Simulation summary

When H interstitial near the m-ZrO₂(001)/a-SiO₂ interface (host a-SiO₂, depth from interface 1: 1.5 Å, bonded neighbors: 1 O at q = +1, 1 Si at q = -1) is calculated with r²SCAN (remark: one site in one model; a metastable level in HSE06; includes a wider rearrangement of the stack; the H stays a proton, with its electrons on the stack's own atoms; the same calculation in HSE06 missed its lab check), the defect level (0/-1) measured from the valence band edge of monoclinic ZrO₂ is 2.64 eV.